Computed values

crystal; symmetry; system; theory; density of states within about 0.4 eV of the Fermi level [states/eV per atom]
LiNi₂P₂; I4/mmm; Al_Li, substituted fraction x = 1/5; mBEEF; 0.449